Relaxed structures from a DFT study of interstitial H in amorphous In-Sn oxide (In:Sn = 5:1)

They can include metastable forms and reference structures, such as a clean host or a free molecule. Learned potentials proposed many of the starting structures, and made any amorphous part.

A periodic cell (HIn50O95Sn10, charge +1), relaxed in r2SCAN:
156
Lattice="12.693 0 0 0 12.693 0 0 0 12.693" pbc="T T T"
Sn 3.717 0.841 0.14
In 12.009 3.345 0.128
In 0.798 6.835 0.068
In 3.332 4.642 0.283
O 3.036 6.981 0.311
O 11.622 7.777 0.424
In 2.56 10.416 0.587
O 5.751 4.7 0.732
O 8.725 5.436 0.829
O 9.845 9.805 1.027
O 2.317 12.486 0.997
O 3.925 2.628 1.126
O 0.546 10.104 1.128
O 5.37 0.255 1.21
O 12.553 1.746 1.323
In 6.056 2.603 1.314
O 7.063 10.377 1.41
In 0.026 12.393 1.359
Sn 6.929 6.241 1.498
O 8.067 2.38 1.666
O 8.168 7.849 1.903
In 8.89 11.596 1.915
O 11.433 4.175 2.127
In 9.302 3.97 2.209
O 0.945 7.061 2.226
O 2.951 5.022 2.282
O 10.842 12.11 2.366
In 3.319 7.039 2.506
O 2.879 9.167 2.469
O 5.509 7.19 2.797
In 9.989 8.62 2.779
In 0.683 9.071 3.043
O 7.465 5.076 3.071
In 6.928 8.997 3.142
In 12.633 2.562 3.209
In 3.595 3.344 3.251
O 10.325 6.584 3.303
O 7.602 12.593 3.349
In 5.575 0.007 3.401
O 5.513 2.197 3.396
In 12.284 5.902 3.398
O 0.727 12.081 3.354
O 2.002 2.147 3.564
O 8.688 10.097 3.675
O 3.773 11.756 3.745
O 11.525 9.446 3.944
Sn 3.547 9.731 4.31
In 11.591 11.889 4.324
In 2.246 0.316 4.423
O 8.993 3.501 4.354
O 0.271 4.252 4.411
In 6.781 3.574 4.483
O 5.537 9.764 4.456
O 11.644 1.406 4.586
O 4.764 4.599 4.551
In 8.847 5.926 4.661
O 3.519 7.549 4.768
O 7.548 7.663 4.813
O 1.628 9.879 4.772
O 0.3 7.257 4.935
In 5.587 6.653 5.056
In 8.118 11.627 5.122
O 10.003 12.081 5.644
In 10.12 2.22 5.672
O 5.968 12.112 5.692
O 7.158 5.229 5.785
O 3.566 1.646 5.925
In 11.715 8.593 6.007
O 2.224 4.817 6.24
O 10.017 7.092 6.151
O 12.307 10.869 6.234
O 8.216 1.242 6.297
H 7.47 1.891 6.253
O 10.939 4.06 6.346
In 1.902 6.914 6.304
O 6.112 2.793 6.435
In 4.053 3.783 6.366
Sn 0.298 4.183 6.41
O 3.619 10.125 6.386
O 1.761 12.522 6.424
Sn 5.644 10.2 6.519
O 7.666 10.222 6.673
Sn 1.548 10.542 6.719
O 5.814 8.138 6.81
In 8.237 8.122 6.852
In 5.34 0.889 6.982
O 0.616 2.401 7.284
O 0.972 8.642 7.29
O 4.92 5.434 7.542
In 10.734 11.54 7.511
O 10.476 1.261 7.62
O 12.681 5.815 7.554
O 10.553 9.407 7.592
Sn 2.356 1.318 7.677
In 10.393 5.599 7.695
In 6.868 4.462 7.808
O 8.269 6.109 8.08
O 3.483 2.909 8.253
O 2.763 6.857 8.316
Sn 8.566 1.228 8.41
O 8.501 3.243 8.409
In 4.69 7.646 8.441
O 3.967 0.29 8.534
O 5.519 10.524 8.526
O 6.638 0.744 8.705
O 1.851 10.79 8.725
O 9.001 11.923 8.833
In 11.96 1.91 8.913
O 8.305 8.694 8.912
In 3.518 4.863 9.148
O 11.212 3.993 9.183
In 7.482 10.57 9.235
O 11.71 12.306 9.285
In 1.609 8.499 9.39
O 1.357 0.967 9.466
O 5.712 3.615 9.461
O 10.848 6.723 9.466
O 1.546 4.196 9.607
In 10.5 8.748 9.581
In 3.833 11.114 9.75
In 12.623 5.551 9.803
In 5.232 1.629 10.027
In 7.834 6.955 10.002
O 3.662 8.902 9.961
O 5.76 6.999 10.058
O 9.32 1.466 10.342
In 9.503 3.689 10.28
O 12.623 9.573 10.348
Sn 0.606 11.56 10.259
O 1.145 6.993 10.725
Sn 1.588 2.632 10.805
O 8.054 5.05 10.818
In 10.141 12.229 10.912
O 12.353 2.19 11.002
O 10.008 10.184 10.973
O 4.111 5.149 11.141
O 3.438 2.025 11.214
O 7.021 10.196 11.214
In 6.131 4.495 11.303
O 2.282 11.252 11.263
O 4.812 12.491 11.271
O 9.172 7.723 11.411
In 4.578 7.853 11.722
O 6.479 2.33 11.863
O 11.993 5.325 11.975
O 12.089 11.891 11.982
O 9.945 3.273 12.324
In 8.501 1.76 12.416
In 11.548 9.759 12.44
O 1.495 3.731 12.495
In 10.224 6.313 12.477
O 6.448 7.429 12.616
In 5.925 11.255 12.615
O 8.81 12.45 12.604
In 8.097 9.03 12.655
O 4.389 9.79 12.653

A periodic cell (HIn50O95Sn10, charge +1), relaxed in HSE06:
156
Lattice="12.693 0 0 0 12.693 0 0 0 12.693" pbc="T T T"
In 0.804 6.837 0.045
Sn 3.74 0.847 0.142
In 12.004 3.335 0.129
In 3.332 4.632 0.255
O 3.033 6.976 0.276
O 11.652 7.789 0.362
In 2.545 10.443 0.565
O 5.788 4.705 0.698
O 8.757 5.46 0.844
O 9.845 9.773 1.038
O 2.323 12.5 0.963
O 3.957 2.631 1.115
O 5.365 0.232 1.207
O 0.555 10.125 1.152
O 12.529 1.753 1.347
In 6.082 2.634 1.313
O 7.068 10.375 1.4
In 0.019 12.407 1.376
Sn 6.94 6.244 1.483
O 8.086 2.409 1.669
O 8.158 7.847 1.919
In 8.904 11.574 1.92
O 11.425 4.17 2.137
In 9.304 3.995 2.231
O 3.011 5.038 2.247
O 0.931 7.054 2.219
O 10.856 12.059 2.386
In 3.33 7.055 2.469
O 2.883 9.167 2.459
O 5.503 7.186 2.785
In 9.972 8.615 2.807
In 0.683 9.056 3.036
O 7.445 5.083 3.062
In 6.916 8.999 3.132
In 12.631 2.56 3.23
In 3.605 3.359 3.231
O 10.318 6.585 3.334
In 5.59 0.025 3.386
O 5.528 2.215 3.379
In 12.273 5.903 3.409
O 0.713 12.194 3.38
O 7.604 12.559 3.352
O 2.014 2.185 3.586
O 8.673 10.082 3.669
O 3.79 11.784 3.748
O 11.536 9.398 3.945
Sn 3.545 9.752 4.288
In 11.59 11.941 4.347
In 2.275 0.349 4.431
O 8.975 3.563 4.383
O 0.237 4.255 4.431
O 5.525 9.756 4.446
In 6.763 3.599 4.492
O 11.561 1.442 4.57
O 4.74 4.595 4.565
In 8.822 5.93 4.67
O 1.632 9.904 4.739
O 3.517 7.559 4.751
O 7.523 7.658 4.808
In 5.574 6.666 5.011
O 0.29 7.235 4.963
In 8.119 11.599 5.123
In 10.104 2.281 5.705
O 9.997 12.016 5.661
O 5.978 12.105 5.703
O 7.113 5.253 5.789
O 3.578 1.659 5.943
In 11.719 8.594 6.006
O 2.212 4.846 6.244
O 9.979 7.105 6.172
O 12.323 10.891 6.221
O 8.24 1.256 6.298
H 7.489 1.89 6.255
In 1.929 6.937 6.277
O 6.116 2.79 6.423
In 4.042 3.797 6.379
O 10.938 4.085 6.377
Sn 0.293 4.212 6.426
O 3.617 10.148 6.352
O 1.785 12.538 6.418
Sn 5.632 10.194 6.513
O 7.645 10.182 6.651
Sn 1.553 10.559 6.698
O 5.779 8.132 6.811
In 8.175 8.082 6.853
In 5.347 0.89 6.977
O 0.615 2.426 7.277
O 1.012 8.656 7.264
In 10.751 11.53 7.52
O 10.484 1.26 7.632
O 4.914 5.399 7.615
O 12.656 5.811 7.591
O 10.64 9.411 7.627
Sn 2.356 1.336 7.676
In 10.388 5.621 7.709
In 6.86 4.428 7.812
O 8.246 6.087 8.086
O 3.444 2.943 8.239
O 2.766 6.859 8.3
Sn 8.575 1.204 8.41
O 8.5 3.215 8.402
O 3.973 0.315 8.534
In 4.694 7.611 8.452
O 5.52 10.537 8.515
O 6.65 0.725 8.683
O 1.849 10.808 8.702
O 9 11.898 8.825
In 11.969 1.923 8.913
O 8.313 8.681 8.899
In 3.453 4.868 9.146
O 11.192 3.987 9.204
In 7.479 10.55 9.23
O 11.716 12.298 9.296
O 1.352 0.99 9.445
In 1.613 8.488 9.371
O 5.759 3.522 9.461
O 10.821 6.717 9.493
O 1.518 4.189 9.64
In 10.506 8.742 9.584
In 3.817 11.117 9.722
In 12.595 5.537 9.819
O 3.655 8.903 9.945
In 5.252 1.576 10.034
In 7.837 6.94 10
O 5.769 7.048 10.082
Sn 0.599 11.529 10.25
O 9.3 1.437 10.344
In 9.477 3.665 10.269
O 12.65 9.562 10.338
O 1.128 6.983 10.699
Sn 1.591 2.614 10.81
O 8.034 5.031 10.804
In 10.151 12.218 10.912
O 12.365 2.183 11.004
O 10.046 10.175 10.973
O 4.122 5.081 11.113
O 3.432 1.989 11.209
O 7.057 10.228 11.223
O 2.278 11.246 11.236
In 6.131 4.43 11.281
O 4.812 12.475 11.272
O 9.141 7.711 11.425
In 4.585 7.883 11.723
O 6.5 2.295 11.892
O 12 5.321 11.999
O 12.104 11.873 11.986
O 9.951 3.262 12.294
In 8.528 1.753 12.438
O 1.506 3.701 12.499
In 10.239 6.328 12.468
In 11.549 9.775 12.459
In 5.911 11.235 12.615
O 8.89 12.464 12.636
O 6.428 7.469 12.654
In 8.09 9.024 12.666
O 4.367 9.799 12.653

A periodic cell (HIn50O95Sn10, charge -1), relaxed in r2SCAN:
156
Lattice="12.693 0 0 0 12.693 0 0 0 12.693" pbc="T T T"
In 0.797 6.841 0.043
In 12.007 3.353 0.112
Sn 3.976 1.007 0.168
In 3.345 4.672 0.204
O 2.991 6.993 0.285
O 5.636 4.86 0.388
O 11.663 7.833 0.434
In 2.632 10.606 0.571
O 2.308 12.686 0.706
O 8.698 5.428 0.984
O 9.835 9.799 1.019
O 0.586 10.207 1.077
O 12.587 1.811 1.349
O 3.926 2.749 1.259
In 0.106 12.477 1.289
O 5.069 12.492 1.35
O 7.09 10.372 1.375
In 6.068 3.029 1.469
Sn 6.848 6.238 1.48
O 7.985 2.255 1.665
O 8.14 7.813 1.909
In 8.897 11.609 1.892
In 9.365 3.761 2.027
O 11.482 4.216 2.149
O 2.977 5.076 2.244
O 0.942 7.105 2.236
O 10.889 12.097 2.254
O 2.89 9.224 2.426
In 3.284 7.086 2.472
O 6.854 4.644 2.756
O 5.49 7.208 2.794
In 9.959 8.643 2.795
In 0.691 9.159 2.934
In 6.945 9.028 3.132
In 12.646 2.62 3.235
In 3.558 3.416 3.301
O 10.334 6.618 3.306
O 0.776 12.137 3.322
O 7.58 12.583 3.308
In 5.542 0.001 3.393
In 12.295 5.914 3.409
O 5.452 2.159 3.469
O 1.984 2.2 3.645
O 8.684 10.123 3.663
O 3.724 11.769 3.838
O 11.557 9.435 3.895
O 8.978 3.652 4.193
In 11.61 11.903 4.224
Sn 3.53 9.752 4.283
O 5.52 9.743 4.429
In 2.251 0.373 4.494
O 11.522 1.436 4.464
O 0.319 4.288 4.487
In 6.77 3.448 4.573
O 4.653 4.639 4.654
In 8.955 5.866 4.708
O 3.502 7.553 4.732
O 7.589 7.595 4.741
O 1.609 9.812 4.748
In 5.6 6.625 4.986
O 0.261 7.18 4.995
In 8.092 11.801 5.165
O 10.049 11.953 5.527
In 9.999 2.216 5.583
O 7.171 5.191 5.691
O 5.911 12.106 5.679
O 3.541 1.679 6.005
In 11.732 8.609 5.967
O 8.161 1.199 6.183
In 1.939 6.981 6.233
O 10.02 7.078 6.165
O 12.347 10.888 6.158
O 10.862 4.047 6.3
O 3.608 10.089 6.363
O 5.981 2.897 6.518
In 4.005 3.787 6.453
Sn 0.232 4.186 6.492
O 2.172 4.864 6.499
Sn 5.635 10.183 6.489
O 1.752 12.536 6.469
O 7.651 10.227 6.591
Sn 1.555 10.54 6.689
O 5.828 8.105 6.768
In 8.255 8.161 6.786
In 5.473 0.935 6.984
O 0.939 8.652 7.265
O 10.541 1.226 7.439
O 0.577 2.402 7.382
In 10.784 11.603 7.419
O 10.566 9.456 7.5
Sn 2.37 1.322 7.741
O 4.905 5.425 7.684
In 10.292 5.519 7.732
O 12.521 5.776 7.65
In 6.855 4.42 7.805
O 8.205 6.106 7.998
Sn 8.606 1.241 8.226
O 2.762 6.974 8.239
O 8.548 3.265 8.326
O 3.419 2.962 8.383
O 4.032 0.323 8.509
In 4.796 7.532 8.454
O 5.546 10.515 8.488
O 6.706 0.75 8.75
O 1.913 10.759 8.682
O 9.027 11.925 8.736
O 8.364 8.748 8.85
In 11.786 1.929 8.974
In 3.121 4.988 9.028
In 7.508 10.613 9.208
O 11.781 12.28 9.197
O 11.036 4.027 9.295
In 1.644 8.531 9.38
O 10.659 6.795 9.463
In 10.612 8.865 9.49
O 1.44 0.888 9.551
O 5.92 3.525 9.571
O 1.307 4.162 9.616
In 3.871 11.1 9.712
In 12.43 5.575 9.868
In 8.111 6.989 9.928
O 3.752 8.83 9.919
O 9.761 1.462 10.032
In 5.237 1.623 10.076
O 5.961 6.98 10.076
Sn 0.655 11.579 10.218
O 12.609 9.577 10.257
In 9.329 3.571 10.409
O 1.071 6.992 10.667
Sn 1.59 2.608 10.817
H 7.707 2.569 10.941
O 8.106 5.163 10.898
O 3.906 5.345 10.948
O 10.031 10.227 10.931
In 10.19 12.274 10.853
O 12.369 2.166 11.029
In 6.004 4.969 11.008
O 3.457 2.145 11.241
O 7.016 10.194 11.17
O 2.266 10.979 11.184
O 4.772 12.414 11.191
O 9.199 7.776 11.516
In 4.537 7.877 11.71
O 12.124 11.911 11.923
O 11.905 5.364 12.028
O 5.906 1.837 12.316
In 8.199 1.676 12.395
In 11.535 9.812 12.434
O 9.916 3.137 12.516
O 1.478 3.82 12.456
O 8.825 12.447 12.531
In 10.177 6.372 12.624
In 5.883 11.208 12.579
O 6.384 7.496 12.658
In 8.053 9.044 12.657
O 4.376 9.748 12.665

A periodic cell (HIn50O95Sn10, charge -1), relaxed in HSE06:
156
Lattice="12.693 0 0 0 12.693 0 0 0 12.693" pbc="T T T"
In 0.8 6.851 0.02
In 12.01 3.343 0.112
Sn 3.988 1.002 0.165
In 3.341 4.665 0.193
O 2.975 6.998 0.269
O 5.651 4.865 0.364
O 11.684 7.843 0.364
In 2.614 10.616 0.544
O 2.326 12.683 0.712
O 8.716 5.459 0.982
O 9.833 9.764 1.034
O 0.596 10.22 1.11
O 3.938 2.749 1.244
In 0.111 12.486 1.309
O 5.077 12.491 1.341
O 12.57 1.812 1.365
In 6.076 3.04 1.441
O 7.091 10.371 1.369
Sn 6.845 6.245 1.467
O 7.997 2.301 1.661
O 8.116 7.812 1.925
In 8.91 11.584 1.903
In 9.365 3.803 2.04
O 11.472 4.211 2.155
O 3.016 5.09 2.22
O 0.921 7.094 2.231
O 10.905 12.051 2.267
O 2.894 9.216 2.429
In 3.293 7.096 2.453
O 6.835 4.659 2.73
O 5.483 7.205 2.789
In 9.941 8.637 2.826
In 0.695 9.132 2.94
In 6.937 9.036 3.134
In 12.633 2.608 3.251
In 3.562 3.425 3.276
O 10.323 6.621 3.334
O 7.583 12.557 3.313
In 5.556 0.021 3.374
O 5.46 2.174 3.445
In 12.278 5.917 3.421
O 0.757 12.247 3.356
O 1.984 2.24 3.672
O 8.674 10.113 3.653
O 3.743 11.798 3.839
O 11.567 9.393 3.896
O 8.95 3.698 4.207
In 11.606 11.947 4.242
Sn 3.533 9.778 4.267
O 11.438 1.462 4.444
O 5.511 9.743 4.426
In 2.279 0.406 4.502
O 0.252 4.282 4.499
In 6.734 3.495 4.552
O 4.635 4.637 4.65
In 8.936 5.881 4.731
O 3.502 7.56 4.726
O 7.569 7.599 4.748
O 1.618 9.85 4.721
In 5.585 6.639 4.965
O 0.256 7.172 5.014
In 8.094 11.811 5.18
O 10.05 11.869 5.539
In 9.977 2.26 5.615
O 7.134 5.215 5.689
O 5.921 12.111 5.699
O 3.545 1.687 6.015
In 11.746 8.622 5.968
O 8.195 1.179 6.196
In 1.958 6.984 6.213
O 9.992 7.091 6.184
O 12.366 10.9 6.159
O 10.85 4.056 6.335
O 3.613 10.116 6.335
O 5.98 2.897 6.494
In 3.995 3.796 6.45
Sn 0.223 4.196 6.499
O 2.155 4.876 6.454
Sn 5.631 10.189 6.487
O 1.771 12.549 6.464
O 7.637 10.206 6.57
Sn 1.568 10.556 6.675
O 5.803 8.111 6.779
In 8.214 8.145 6.785
In 5.467 0.945 6.99
O 0.988 8.66 7.237
O 10.547 1.213 7.448
O 0.571 2.421 7.384
In 10.796 11.591 7.429
O 10.637 9.454 7.534
Sn 2.366 1.333 7.741
O 4.903 5.401 7.71
In 10.296 5.54 7.747
O 12.508 5.759 7.673
In 6.85 4.389 7.805
O 8.202 6.075 8.005
Sn 8.614 1.212 8.234
O 2.77 6.953 8.229
O 8.53 3.226 8.335
O 3.382 2.989 8.351
O 4.033 0.352 8.514
In 4.795 7.502 8.458
O 5.551 10.532 8.483
O 6.709 0.758 8.736
O 1.927 10.768 8.665
O 9.018 11.9 8.738
O 8.367 8.731 8.836
In 11.781 1.933 8.977
In 3.113 4.981 9.038
In 7.508 10.584 9.213
O 11.783 12.267 9.207
O 11.02 4.024 9.309
In 1.655 8.515 9.355
O 1.428 0.896 9.531
O 10.662 6.794 9.486
In 10.645 8.855 9.501
O 5.91 3.5 9.575
O 1.312 4.159 9.641
In 3.868 11.117 9.693
In 12.427 5.554 9.878
In 8.109 6.975 9.921
O 3.751 8.819 9.911
O 9.764 1.436 10.031
In 5.274 1.598 10.103
O 5.958 6.975 10.082
O 12.646 9.571 10.226
Sn 0.655 11.557 10.201
In 9.312 3.552 10.399
O 1.061 6.987 10.645
Sn 1.595 2.592 10.812
O 8.088 5.142 10.868
O 3.904 5.319 10.949
O 10.076 10.211 10.936
In 10.207 12.259 10.857
O 12.378 2.169 11.023
H 7.713 2.526 10.963
In 5.997 4.957 10.989
O 3.45 2.096 11.228
O 7.051 10.217 11.188
O 2.274 11.011 11.165
O 4.787 12.394 11.189
O 9.157 7.754 11.527
In 4.526 7.882 11.708
O 12.146 11.891 11.927
O 11.922 5.361 12.044
O 5.913 1.821 12.322
In 8.253 1.676 12.424
O 9.927 3.154 12.5
O 1.493 3.781 12.456
In 11.533 9.834 12.469
In 10.194 6.379 12.6
In 5.866 11.182 12.582
O 8.896 12.464 12.562
O 6.354 7.518 12.676
In 8.043 9.031 12.673
O 4.35 9.748 12.66

A periodic cell (HIn50O95Sn10, charge +1), relaxed in r2SCAN:
156
Lattice="12.693 0 0 0 12.693 0 0 0 12.693" pbc="T T T"
In 0.83 6.789 0.036
O 6.459 7.586 0.01
O 4.399 9.819 0.009
In 11.973 3.31 0.137
Sn 3.832 0.907 0.186
In 3.347 4.656 0.214
O 3.068 6.96 0.264
O 11.695 7.774 0.347
O 5.62 4.925 0.487
In 2.58 10.479 0.62
O 8.732 5.457 0.929
O 2.345 12.558 0.942
O 9.881 9.714 1.091
O 4.025 2.69 1.162
O 0.565 10.145 1.186
O 5.356 0.123 1.252
O 12.567 1.767 1.359
In 6.15 3.002 1.416
O 7.111 10.397 1.414
In 0.078 12.425 1.361
Sn 6.891 6.258 1.477
O 8.092 2.177 1.787
In 8.974 11.525 1.876
O 8.159 7.825 1.982
In 9.298 3.876 2.164
O 11.428 4.163 2.16
O 2.965 5.025 2.238
O 0.942 7.024 2.206
O 10.888 12.091 2.347
In 3.324 7.024 2.483
O 2.874 9.134 2.453
O 7.041 4.609 2.713
H 7.869 0.999 2.848
O 5.524 7.172 2.831
In 9.913 8.626 2.923
In 0.657 9.01 3.045
In 6.919 9.025 3.144
O 7.661 0.087 3.245
In 12.627 2.55 3.263
In 3.591 3.374 3.26
In 5.509 0.046 3.377
O 5.505 2.177 3.43
In 12.285 5.868 3.397
O 10.325 6.58 3.354
O 0.733 12.214 3.39
O 2.01 2.173 3.601
O 8.601 10.244 3.701
O 3.739 11.734 3.721
O 11.511 9.439 3.976
O 8.963 3.66 4.323
Sn 3.518 9.725 4.287
In 11.616 11.908 4.324
In 2.287 0.351 4.476
O 11.474 1.442 4.545
O 0.327 4.26 4.458
O 5.504 9.695 4.462
In 6.75 3.534 4.566
O 4.697 4.628 4.598
O 1.603 9.883 4.748
In 8.963 5.892 4.793
O 3.502 7.542 4.758
O 7.644 7.669 4.803
O 0.303 7.255 4.917
In 5.599 6.678 5.045
In 8.122 11.814 5.228
O 10.065 11.917 5.636
O 5.952 12.1 5.556
In 9.996 2.244 5.713
O 7.145 5.265 5.716
O 3.602 1.633 5.953
In 11.74 8.602 6.046
O 8.178 1.136 6.243
O 10.05 7.097 6.22
O 10.892 4.079 6.321
In 1.928 6.95 6.255
O 12.339 10.858 6.262
In 4.042 3.783 6.411
O 2.208 4.842 6.449
O 3.612 10.129 6.353
O 6.022 2.895 6.477
Sn 0.263 4.187 6.459
Sn 5.629 10.17 6.503
O 1.768 12.522 6.45
O 7.638 10.264 6.69
Sn 1.566 10.538 6.721
O 5.821 8.107 6.816
In 5.501 0.925 6.909
In 8.271 8.173 6.862
O 0.621 2.379 7.267
O 0.971 8.634 7.277
In 10.77 11.544 7.53
O 10.507 1.235 7.618
O 12.598 5.801 7.608
O 10.551 9.404 7.62
Sn 2.398 1.306 7.698
O 4.916 5.417 7.658
In 6.88 4.427 7.792
In 10.348 5.553 7.755
O 8.234 6.099 8.056
Sn 8.545 1.211 8.304
O 3.469 2.917 8.327
O 8.583 3.242 8.296
O 2.766 6.935 8.273
O 4.021 0.279 8.493
In 4.773 7.531 8.496
O 5.502 10.49 8.506
O 6.659 0.619 8.684
O 1.887 10.758 8.73
O 9.044 11.904 8.845
In 11.976 1.918 8.919
O 8.291 8.699 8.93
In 3.183 4.934 9.018
O 11.136 3.963 9.232
In 7.47 10.607 9.203
O 11.733 12.3 9.308
O 5.976 3.396 9.433
In 1.635 8.495 9.398
O 1.382 0.941 9.483
O 10.757 6.719 9.516
O 1.34 4.092 9.563
In 10.514 8.768 9.612
In 3.856 11.101 9.746
In 12.513 5.532 9.854
In 5.18 1.574 9.963
In 7.903 6.928 10
O 3.724 8.855 9.976
O 5.806 6.874 10.168
O 9.211 1.444 10.329
In 9.417 3.607 10.31
O 12.636 9.555 10.336
Sn 0.63 11.55 10.271
O 1.159 6.922 10.678
Sn 1.586 2.602 10.84
O 3.95 4.941 10.945
O 8.052 5.034 10.856
In 10.142 12.235 10.886
O 12.342 2.14 11.029
O 10.026 10.178 11.037
In 6.029 4.546 11.124
O 3.437 2.001 11.236
O 7.025 10.197 11.19
O 2.301 11.167 11.257
O 4.848 12.503 11.261
O 9.164 7.714 11.458
In 4.618 7.925 11.755
O 6.434 2.401 12.031
O 11.947 5.29 12.007
O 12.117 11.881 11.992
In 8.383 1.686 12.428
O 9.869 3.193 12.415
O 1.48 3.748 12.494
In 10.224 6.334 12.538
In 11.581 9.775 12.482
In 5.947 11.247 12.605
O 8.825 12.398 12.597
In 8.12 9.056 12.653

A periodic cell (HIn50O95Sn10, charge +1), relaxed in HSE06:
156
Lattice="12.693 0 0 0 12.693 0 0 0 12.693" pbc="T T T"
In 0.825 6.808 0.03
O 6.43 7.588 0.03
In 11.976 3.308 0.135
Sn 3.849 0.915 0.181
In 3.353 4.647 0.218
O 3.05 6.961 0.255
O 11.696 7.782 0.301
O 5.647 4.909 0.519
In 2.571 10.502 0.581
O 8.747 5.469 0.926
O 2.352 12.57 0.91
O 9.869 9.686 1.087
O 5.337 0.088 1.247
O 4.056 2.683 1.165
O 0.579 10.155 1.179
O 12.526 1.768 1.375
O 7.108 10.392 1.397
In 0.069 12.434 1.363
In 6.187 3.009 1.455
Sn 6.896 6.262 1.475
O 8.143 2.217 1.82
In 8.985 11.501 1.87
O 8.143 7.824 1.994
In 9.301 3.931 2.221
O 11.416 4.169 2.162
O 2.999 5.042 2.228
O 0.917 7.04 2.214
O 2.886 9.145 2.442
O 10.901 12.037 2.356
In 3.328 7.042 2.463
O 7.066 4.641 2.736
O 5.52 7.171 2.824
H 7.894 0.988 2.874
In 9.902 8.618 2.93
In 0.662 9.031 3.025
In 6.915 9.034 3.138
O 7.667 0.078 3.237
In 12.609 2.55 3.271
In 3.59 3.385 3.252
In 5.518 0.059 3.364
O 5.523 2.188 3.431
In 12.269 5.884 3.414
O 10.306 6.576 3.385
O 0.718 12.272 3.397
O 2.005 2.203 3.612
O 8.595 10.238 3.685
O 3.75 11.762 3.734
O 11.521 9.384 3.967
Sn 3.518 9.744 4.269
In 11.611 11.948 4.334
O 8.948 3.704 4.37
O 5.496 9.705 4.446
In 2.293 0.374 4.465
O 11.419 1.46 4.534
O 0.254 4.254 4.465
In 6.735 3.568 4.583
O 4.685 4.619 4.603
O 3.505 7.553 4.746
O 1.609 9.888 4.725
In 8.94 5.907 4.825
O 7.624 7.671 4.804
In 5.589 6.69 5.011
O 0.284 7.217 4.969
In 8.131 11.809 5.232
O 5.968 12.105 5.55
O 10.068 11.846 5.642
In 9.992 2.276 5.745
O 7.107 5.294 5.733
O 3.601 1.65 5.957
In 11.752 8.607 6.043
O 8.215 1.122 6.241
In 1.947 6.95 6.243
O 10.016 7.112 6.248
O 12.355 10.868 6.244
O 3.615 10.158 6.324
In 4.028 3.803 6.422
O 10.888 4.085 6.366
O 2.192 4.851 6.375
O 1.777 12.538 6.43
O 6.017 2.902 6.474
Sn 0.257 4.207 6.461
Sn 5.624 10.176 6.489
O 7.622 10.239 6.666
Sn 1.573 10.553 6.702
O 5.788 8.112 6.801
In 5.489 0.934 6.879
In 8.214 8.143 6.859
O 0.617 2.409 7.273
O 1.021 8.645 7.257
In 10.786 11.532 7.534
O 10.51 1.226 7.634
O 12.592 5.783 7.641
Sn 2.384 1.321 7.684
O 4.916 5.388 7.711
O 10.641 9.408 7.652
In 6.867 4.401 7.82
In 10.357 5.574 7.776
O 8.227 6.069 8.07
Sn 8.542 1.18 8.303
O 3.447 2.928 8.31
O 8.556 3.203 8.304
O 2.768 6.897 8.271
O 4.003 0.281 8.472
In 4.749 7.539 8.479
O 5.503 10.497 8.492
O 6.646 0.62 8.635
O 1.871 10.785 8.704
O 9.03 11.878 8.832
In 11.977 1.923 8.92
O 8.307 8.68 8.909
In 3.236 4.921 9.078
O 11.133 3.958 9.249
In 7.467 10.571 9.197
O 11.732 12.291 9.315
In 1.626 8.474 9.377
O 1.376 0.969 9.46
O 5.95 3.344 9.461
O 10.767 6.711 9.544
O 1.386 4.114 9.611
In 10.523 8.75 9.61
In 3.83 11.092 9.714
In 5.144 1.521 9.912
In 12.523 5.513 9.866
O 3.684 8.867 9.949
In 7.875 6.915 9.996
O 5.799 6.996 10.144
O 9.197 1.414 10.325
In 9.403 3.58 10.286
O 12.659 9.545 10.326
Sn 0.615 11.518 10.26
O 1.144 6.925 10.675
Sn 1.592 2.588 10.838
O 8.022 5.006 10.812
In 10.133 12.217 10.877
O 12.359 2.148 11.025
O 4.027 4.963 10.985
O 10.056 10.163 11.023
O 3.445 1.994 11.231
In 6.068 4.418 11.19
O 7.067 10.231 11.2
O 2.295 11.192 11.228
O 4.847 12.502 11.255
O 9.123 7.687 11.463
In 4.604 7.913 11.735
O 11.97 5.293 12.03
O 12.123 11.862 11.991
O 6.5 2.401 12.106
O 9.892 3.207 12.358
In 8.447 1.699 12.476
O 1.507 3.707 12.502
In 10.233 6.331 12.512
In 11.571 9.783 12.491
In 5.923 11.222 12.595
O 8.901 12.425 12.627
In 8.1 9.034 12.66
O 4.373 9.812 12.664
